Relaxed structures from a DFT study of Mg(EtCp)2 adsorbed on α-cristobalite SiO2(101) with 4.9 single silanols per nm²

They can include metastable forms and reference structures, such as a clean host or a free molecule. Learned potentials proposed many of the starting structures, and made any amorphous part.

A slab (C14H34MgO64Si32), relaxed in r2SCAN+rVV10 with the first 40 atoms held:
145
Lattice="12.8567 0 0 -2.0524 12.6918 0 0 0 32" pbc="T T F"
H 7.08 2.814 5
H 3.353 5.987 5
H -0.375 9.16 5
H 8.755 12.333 5
H 1.73 0.184 5.474
H 10.859 3.357 5.474
H 7.132 6.53 5.474
H 3.405 9.703 5.474
O 5.86 1.102 6.332
O 2.133 4.275 6.332
O 11.262 7.448 6.332
O 7.535 10.621 6.332
Si 6.589 2.542 6.355
Si 2.862 5.715 6.355
Si -0.866 8.888 6.355
Si 8.264 12.061 6.355
Si 2.254 0.294 6.843
O 9.267 0.518 6.773
Si 11.383 3.467 6.843
O 5.539 3.691 6.773
Si 7.656 6.64 6.843
O 1.812 6.864 6.773
Si 3.929 9.813 6.843
O 10.941 10.037 6.773
O 0 2.816 6.898
O 9.129 5.989 6.898
O 5.402 9.162 6.898
O 1.675 12.335 6.898
Si 5.232 0.017 7.345
O 2.383 1.84 7.29
Si 1.505 3.19 7.345
O 11.512 5.013 7.29
Si 10.634 6.363 7.345
O 7.785 8.186 7.29
Si 6.907 9.536 7.345
O 4.058 11.358 7.29
O 7.806 2.577 7.414
O 4.078 5.75 7.414
O 0.351 8.923 7.414
O 9.48 12.096 7.414
Si 9.108 1.726 7.832
O 10.412 2.675 7.865
Si 5.38 4.892 7.852
O 6.68 5.851 7.862
Si 1.649 8.063 7.854
O 2.951 9.02 7.865
Si 10.775 11.236 7.851
O -0.774 12.187 7.867
O 1.538 3.806 8.835
O 10.69 7.019 8.814
O 6.901 10.174 8.834
O 5.244 0.613 8.852
O 8.903 1.146 9.317
O 5.225 4.298 9.345
O 1.456 7.473 9.346
O 10.533 10.656 9.337
O 9.298 5.279 10.179
Si 4.624 0.375 10.326
O 0.235 2.076 10.323
Si 0.947 3.529 10.307
Si 10.044 6.712 10.251
O 5.509 8.497 10.285
Si 6.3 9.904 10.307
O 1.78 11.655 10.329
O 8.984 7.868 10.617
O 3.626 1.588 10.695
O -0.121 4.691 10.658
O 5.305 11.099 10.746
Si 9.483 1.348 10.805
Si 5.754 4.509 10.864
Si 1.971 7.632 10.875
O -0.303 10.124 10.942
Si 11.082 10.777 10.854
O 10.933 0.665 10.951
O 7.231 3.887 11.077
O 3.447 7.013 11.055
O 9.64 2.897 11.227
O 5.868 6.075 11.228
Si 8.776 4.26 11.33
O 2.071 9.189 11.299
O -1.642 12.32 11.316
O 5.806 0.373 11.436
Si 12.455 1.024 11.373
O 2.128 3.602 11.404
O 11.208 6.727 11.373
Si 4.976 7.415 11.377
O 7.504 9.899 11.387
Si 1.201 10.547 11.355
O 8.435 0.618 11.782
Si 3.452 2.757 11.814
O 4.731 3.738 11.838
Si -0.345 5.853 11.762
O 0.942 6.828 11.834
Si 8.79 8.995 11.761
O 10.085 9.96 11.832
Si 5.128 12.31 11.799
O -0.274 1.715 12.84
O 8.994 4.957 12.79
O 1.29 11.231 12.825
O 5.08 8.022 12.874
H 8.295 11.72 12.974
H 9.905 4.952 13.12
O -0.733 5.189 13.2
H 5.961 8.161 13.24
O 8.453 8.289 13.187
O 3.31 2.16 13.309
H 8.711 7.366 13.289
H -0.288 4.372 13.45
O 5.086 11.79 13.355
H 12.033 1.318 13.54
H 2.563 1.582 13.485
H 6.225 2.155 13.631
H 1.203 10.681 13.606
H 9.881 1.571 13.748
H 4.205 11.733 13.822
C 8.269 12.078 13.991
C 10.101 0.735 14.398
H 6.499 3.709 14.416
C 6.606 2.629 14.538
H 7.676 2.41 14.614
H 2.275 12.58 14.649
H 10.351 3.49 15.093
Mg 6.219 12.093 15.052
H 8.644 10.24 15.186
C 8.431 11.299 15.16
C 3.09 12.354 15.322
H 3.13 10.119 15.396
H 4.799 2.403 15.672
C 3.539 11.072 15.709
C 10.153 0.791 15.818
C 5.85 2.121 15.77
C 5.951 0.636 15.951
H 11.797 3.023 15.995
C 10.729 3.233 16.085
C 8.327 12.168 16.278
C 4.64 11.231 16.578
C 9.983 2.026 16.652
H 8.921 2.286 16.746
H 6.233 2.624 16.664
H 10.606 4.11 16.721
C 4.842 12.643 16.749
H 5.121 10.447 17.148
H 8.412 11.877 17.316
H 7.568 0.409 17.461
H 10.332 1.817 17.668
